DFT results

formula	system	method	result
an intermediate of the gas-phase ligand exchange Ir(acac)(cod) + SiH(CH3)3 → IrH(cod) + Si(CH3)3(OC(CH3)(CHC(CH3)(O)))	singlet, whose only reacting bonds are the old Ir-O and the new Ir-H; acac: acetylacetonate, cod: 1,5-cyclooctadiene	ωB97X-D3(BJ)	S − ΣS(free reactants) at 298 K, 1 bar -179.1 J/(mol K); internuclear distance R(Ir–Si) of the additional bond between the two reactant fragments 2.35 Å; Ir-Si MBO (additional reactant–reactant bond) 0.83; Hirshfeld group charge Q of the atoms originating from the first reactant 0.13 e
the reactant complex of the gas-phase abstraction Sc(N(CH3)2)3 + Cl → Sc(CH3NCH2)(N(CH3)2)2 + HCl	doublet	ωB97X-D3(BJ)	S − ΣS(free reactants) at 298 K, 1 bar -107.3 J/(mol K); internuclear distance R(Sc–Cl) of the additional bond between the two reactant fragments 2.37 Å; Sc-Cl MBO (additional reactant–reactant bond) 0.95; Hirshfeld group charge Q of the atoms originating from the first reactant 0.34 e; net unpaired spin population on the atoms from the first reactant 1.00
reactant complex of the gas-phase reaction Hf(CH3CH(CH3)O)4 + SiH3NHSiH3 → Hf(CH3CH(CH3)O)3(N(SiH3)2) + CH3CH(CH3)OH	singlet; second reactant: a molecular model of an imide bridge; surface modeled: silicon nitride	ωB97X-D3(BJ)	S − ΣS(free reactants) at 298 K, 1 bar -240.5 J/(mol K); Hirshfeld group charge Q of the atoms originating from the first reactant -0.07 e
intermediate formed when Sc(CH3)Br2 undergoes gas-phase ligand exchange with Al(CH3)3 to yield Sc(CH3)2Br and Al(CH3)2Br	singlet, with both the old and the new bonds	ωB97X-D3(BJ)	S − ΣS(free reactants) at 298 K, 1 bar -188.5 J/(mol K); Hirshfeld group charge Q of the atoms originating from the first reactant -0.03 e
the reactant complex of the gas-phase protolysis NbH3F2 + H2 → NbH4F + HF	singlet	ωB97X-D3(BJ)	S − ΣS(free reactants) at 298 K, 1 bar -95.9 J/(mol K); Hirshfeld group charge Q of the atoms originating from the first reactant -0.08 e
reactant complex of the gas-phase reaction Ru(cyclo[CHCHCHCHN])(EtCp) + SiF(OSiH3)3 → Ru(cyclo[CHCHCHCHN])F + Si(OSiH3)3(cyclo[C(CH2CH3)CHCHCHCH])	singlet; second reactant: a molecular model of a fluoride; surface modeled: silica	ωB97X-D3(BJ)	S − ΣS(free reactants) at 298 K, 1 bar -198.2 J/(mol K); Hirshfeld group charge Q of the atoms originating from the first reactant 0.10 e
the reactant complex of the gas-phase protolysis InF3 + CH3C(O)OH → In(CH3C(O)O)F2 + HF	singlet	ωB97X-D3(BJ)	S − ΣS(free reactants) at 298 K, 1 bar -162.2 J/(mol K); Hirshfeld group charge Q of the atoms originating from the first reactant -0.17 e
the reactant complex of the gas-phase protolysis In(OH)Cl2 + H2O → In(OH)2Cl + HCl	singlet	ωB97X-D3(BJ)	S − ΣS(free reactants) at 298 K, 1 bar -132.7 J/(mol K); Hirshfeld group charge Q of the atoms originating from the first reactant -0.20 e
the product complex of the gas-phase protolysis Sc(N(CH3)2)3 + HCOOH → Sc(N(CH3)2)2(HCOO) + HN(CH3)2	singlet	ωB97X-D3(BJ)	S − ΣS(free reactants) at 298 K, 1 bar -164.1 J/(mol K); Hirshfeld group charge Q of the atoms originating from the first reactant 0.17 e
product-side complex on the gas-phase ligand-exchange pathway from Ta(CH3O)5 + Al(CH3)3 to Ta(CH3O)4(CH3) + Al(CH3O)(CH3)2	singlet	ωB97X-D3(BJ)	S − ΣS(free reactants) at 298 K, 1 bar -207.7 J/(mol K); internuclear distance R(O–Al) of the additional bond between the two reactant fragments 1.83 Å; O-Al MBO (additional reactant–reactant bond) 0.64; Hirshfeld group charge Q of the atoms originating from the first reactant 0.16 e
the product complex of the gas-phase ligand exchange Mo(CH3)Cl3 + Al(CH3)3 → Mo(CH3)2Cl2 + Al(CH3)2Cl	triplet	ωB97X-D3(BJ)	S − ΣS(free reactants) at 298 K, 1 bar -176.2 J/(mol K); internuclear distance R(Cl–Al) of the additional bond between the two reactant fragments 2.33 Å; Cl-Al MBO (additional reactant–reactant bond) 0.53; Hirshfeld group charge Q of the atoms originating from the first reactant 0.03 e; net unpaired spin population on the atoms from the first reactant 1.95
WO2Cl···SiCl4 product complex formed by gas-phase abstraction from WO2Cl2 by SiCl3	doublet	ωB97X-D3(BJ)	S − ΣS(free reactants) at 298 K, 1 bar -154.2 J/(mol K); Hirshfeld group charge Q of the atoms originating from the first reactant -0.26 e; net unpaired spin population on the atoms from the first reactant 0.95
intermediate of the gas-phase reaction Ru(C2H5)Cp(CO)2 + Si(NH2)(OSiH3)3 → Ru(NHSi(OSiH3)3)Cp(CO)2 + C2H6	singlet, in which the incoming O or N is bound to a CO's carbon; second reactant: a molecular model of an amino group on oxide; surface modeled: silicon oxynitride	ωB97X-D3(BJ)	S − ΣS(free reactants) at 298 K, 1 bar -196.8 J/(mol K); internuclear distance R(C–N) of the additional bond between the two reactant fragments 1.57 Å; C-N MBO (additional reactant–reactant bond) 0.47; Hirshfeld group charge Q of the atoms originating from the first reactant 0.01 e
entrance-channel complex between Rh(acac)(CO) and H2S on the gas-phase oxidative-addition path to RhH(acac)(SH)(CO)	singlet; acac: acetylacetonate	ωB97X-D3(BJ)	S − ΣS(free reactants) at 298 K, 1 bar -148.2 J/(mol K); Hirshfeld group charge Q of the atoms originating from the first reactant -0.20 e
intermediate formed when ReCl5 undergoes gas-phase ligand exchange with Al(CH3)3 to yield Re(CH3)Cl4 and Al(CH3)2Cl	triplet, with both the old and the new bonds	ωB97X-D3(BJ)	S − ΣS(free reactants) at 298 K, 1 bar -180.0 J/(mol K); Hirshfeld group charge Q of the atoms originating from the first reactant -0.04 e; net unpaired spin population on the atoms from the first reactant 1.95
the reactant complex of the gas-phase protolysis IrCl(CO)3 + HN(CH3)2 → Ir(N(CH3)2)(CO)3 + HCl	singlet	ωB97X-D3(BJ)	S − ΣS(free reactants) at 298 K, 1 bar -164.7 J/(mol K); Hirshfeld group charge Q of the atoms originating from the first reactant -0.20 e
reactant complex of the gas-phase abstraction Ir(Me-amd)(CO)2 + H → Ir(CH3NC(CH2)NCH3)(CO)2 + H2	doublet; Me-amd: N,N'-dimethylacetamidinate	ωB97X-D3(BJ)	S − ΣS(free reactants) at 298 K, 1 bar -100.8 J/(mol K); internuclear distance R(Ir–H) of the additional bond between the two reactant fragments 1.63 Å; Ir-H MBO (additional reactant–reactant bond) 0.86; Hirshfeld group charge Q of the atoms originating from the first reactant 0.07 e; net unpaired spin population on the atoms from the first reactant 0.86
an intermediate of the gas-phase oxidative addition Ru(chd)(CO)2 + PH3 → RuH(PH2)(chd)(CO)2	singlet, with both the old and the new bonds; chd: 1,3-cyclohexadiene	ωB97X-D3(BJ)	S − ΣS(free reactants) at 298 K, 1 bar -153.3 J/(mol K); Hirshfeld group charge Q of the atoms originating from the first reactant 0.03 e
intermediate of the gas-phase protolysis Si(CH3)3(N(CH3)2) + HBr → SiBr(CH3)3 + HN(CH3)2	singlet, whose only reacting bonds are the old Si-N and the new H-N	ωB97X-D3(BJ)	S − ΣS(free reactants) at 298 K, 1 bar -148.7 J/(mol K); Hirshfeld group charge Q of the atoms originating from the first reactant 0.47 e
intermediate of the gas-phase ligand exchange Sc(N(CH3)2)3 + Al(CH3)3 → Sc(N(CH3)2)2(CH3) + Al(N(CH3)2)(CH3)2	singlet, with both the old and the new bonds	ωB97X-D3(BJ)	S − ΣS(free reactants) at 298 K, 1 bar -207.8 J/(mol K); Hirshfeld group charge Q of the atoms originating from the first reactant 0.09 e
reactant complex of the gas-phase abstraction Ti(CH3)2Cp2 + NH2 → Ti(CH2)(CH3)Cp2 + NH3	doublet	ωB97X-D3(BJ)	S − ΣS(free reactants) at 298 K, 1 bar -109.6 J/(mol K); Hirshfeld group charge Q of the atoms originating from the first reactant -0.01 e; net unpaired spin population on the atoms from the first reactant 0.03
intermediate formed when MoOF4 undergoes gas-phase ligand exchange with BCl3 to yield MoOClF3 and BCl2F	singlet, with both the old and the new bonds	ωB97X-D3(BJ)	S − ΣS(free reactants) at 298 K, 1 bar -162.5 J/(mol K); Hirshfeld group charge Q of the atoms originating from the first reactant 0.19 e
an intermediate of the gas-phase insertion RuCl2(CO)3 + SiCl2 → Ru(SiCl3)Cl(CO)3	singlet, with both the old and the new bonds	ωB97X-D3(BJ)	S − ΣS(free reactants) at 298 K, 1 bar -183.9 J/(mol K); Hirshfeld group charge Q of the atoms originating from the first reactant -0.04 e
intermediate of the gas-phase ligand exchange Cu(hfac)(cod) + BH3 → CuH(cod) + BH2OC(CF3)(CHC(CF3)(O))	singlet, with both the old and the new bonds; cod: 1,5-cyclooctadiene, hfac: hexafluoroacetylacetonate	ωB97X-D3(BJ)	S − ΣS(free reactants) at 298 K, 1 bar -153.0 J/(mol K); internuclear distance R(Cu–B) of the additional bond between the two reactant fragments 2.30 Å; Cu-B MBO (additional reactant–reactant bond) 0.28; Hirshfeld group charge Q of the atoms originating from the first reactant 0.33 e